DFT results

crystal, symmetry, case, functional, remark, result
U3As4, I-43d, "neutral C interstitial, 28-atom cell, As-rich", PET-OMat-S (machine-learned potential), -, defect formation energy 1.8 eV
Sr4YPt4, C2/m, -, SG4, doubtful: it includes the strain energy of another functional's geometry, E_f -0.6 eV/atom
BaNi2Ga2, I4/mmm, -, r2SCAN+rVV10, -, V/N 19 Å^3/atom
La5PSe4, I4/mmm, -, r2SCAN+rVV10, -, average DOS within approximately ±0.2 eV of the Fermi level 0.479 states/eV per atom
ZrNCl, -, 2D sheet, HSE06, -, ionization potential 7.2 eV
YFBr2, P63/mmc, "sheet, 1 layer", HSE06+BSE, -, exciton binding energy (lowest direct state) 1.438 eV; E_opt (first bright exciton) 3.781 eV
In2Al4PSb5, "P1, no. 1", "neutral antisite In on the Sb sublattice (site 3 of 5), 24-atom cell", PBEsol, -, calculated energy of the lowest unoccupied state relative to the highest occupied state 0.000 eV
Al, Fm-3m, "(001) surface, 10.0 Å film", r2SCAN, -, ⟨dNN⟩ 2.820 Å; extent of the slab's atomic coordinates along the surface normal 8.082 Å; shortest nearest-neighbor distance 2.820 Å
ordered CdS0.4Se0.6, "I-4m2, no. 119", "neutral vacancy on the Cd sublattice (next to 4 Se), 30-atom cell, from the pure elements", vdW-DF-cx, doubtful: it includes the strain energy of another functional's geometry, defect formation energy 3.4 eV
rubidium zinc phosphide RbZn4P3, "R-3m, no. 166", "neutral O in an interstitial position, 32-atom cell", HISS, -, calculated largest energy gap near the Fermi level 1.527 eV; calculated energy of the lowest unoccupied state relative to the highest occupied state 1.527 eV
ThP2S6, "P4_2/m, no. 84", "neutral vacancy on the S sublattice (2-fold site), 36-atom cell", HSE06, -, average nearest-neighbor outward relaxation at the defect site -0.290 Å; maximum displacement of a host atom from its unrelaxed position 0.375 Å
titanium iridium oxide Ti2IrO5, "C2/m, no. 12", "neutral vacancy on the Ti sublattice (site 2 of 2), 48-atom cell, from the pure elements", HSE06, doubtful: it includes the strain energy of another functional's geometry, defect formation energy 1.6 eV
delta′-NbN, P63/mmc, "Rh substituting for Nb, 1 in 18", MACE-MPA-0 (machine-learned potential), -, substitution energy 3.9 eV
intermetallic SrLa2Sn2, "P4/mbm, no. 127", "(100) surface plane, 13.5 Å film", HISS, -, average DOS within approximately ±0.2 eV of the Fermi level 0.428 states/eV per atom
Rb2CdF2Cl2, -, "(100) thin film, about 9 Å thick (on the ordered crystal's own axes)", HSE12s, -, calculated lowest direct band-gap energy E_dir 5.611 eV
potassium gold copper arsenide K4AuCuAs2, "C2/m, no. 12", "neutral vacancy on the K sublattice, 32-atom cell, from the pure elements", PET-OMAD-S (machine-learned potential), -, defect formation energy 0.9 eV
zinc zirconium germanide Zn2ZrGe2, "Cmcm, no. 63", "(001) surface plane, 3.8 Å film", PBEsol, -, surface formation energy 1.3 J m⁻²
intermetallic Ti3ZnAl2, "P4/mmm, no. 123", "Pb replacing Al, 1 in 18", r2SCAN, -, lattice parameter along the a axis 2.808 Å; cell length c 12.11 Å; average bond length at the dopant site (12 nearest neighbors) 2.908 Å; volume change per atom 1.028 %
intermetallic CaCu6Al6, "C2/m, no. 12", "neutral vacancy on the Al sublattice (site 3 of 3), 26-atom cell", HSEsol, -, average DOS within approximately ±0.4 eV of the Fermi level 0.285 states/eV per atom
HfTa2Mn3, -, "(110) film, about 9 Å thick, with Fe for the outermost Mn", HSE06, -, average DOS within approximately ±0.2 eV of the Fermi level 0.267 states/eV per atom; spin polarization around the Fermi energy -32.61 %; max. atomic spin moment ms 2.557 μ_B
intermetallic AuAg2In, "I-4m2, no. 119", "(100) surface plane, 4.2 Å film", PBEsol, -, surface formation energy 0.9 J m⁻²
1T-ZrTe2, -, "Sb replacing Zr, 1 in 9", optB88-vdW, -, average DOS within approximately ±0.4 eV of the Fermi level 0.299 states/eV per atom
strontium scandium bismuth oxide Sr2ScBiO6, "R-3, no. 148", -, HSE06, -, calculated E_gap 3.7 eV
ordered RbMg0.5Cd0.5F3, "Fm-3m, no. 225", -, r2SCAN, -, V/N 15 Å^3/atom